First-principles data

At the optB88-vdW level, BaSrGe4P4 (P2/m) (remark: doubtful: it includes the strain energy of another functional's geometry) shows a ΔE_mix vs. R-3m SrGe2P2 and R-3m BaGe2P2 of 1.975 meV/atom.